Computed values

Compound & Space group & Method & Remark & Result \\
\hline
InGaRhS$_{4}$ & Imma & r2SCAN & - & quadrupole coupling size (Ga) 2.18 MHz; highest NQR line (Ga) 1.14 MHz; field gradient Vzz (Rh) -1.00 ×10²¹ V/m²; field gradient's asymmetry (Rh) 0.22 \\
Mg$_{4}$ZnO$_{4}$(OH)$_{2}$ & P$\bar{3}$m1 & r2SCAN+rVV10 & - & distance to the next valence band 0.00 eV \\
Y$_{5}$Ir$_{3}$ & P4/ncc & r2SCAN & metallic, and in good metals electrons carry most of the heat & bulk over shear modulus 2.94; longitudinal sound speed 3.80 km/s; transverse sound speed 1.84 km/s; mean sound speed 2.06 km/s; Debye temperature 214 K; minimum lattice thermal conductivity 0.50 W/(m K) \\
Zn2NiWO6 & P21/c & r2SCAN+U & - & elastic constant (C46) 5.1 GPa \\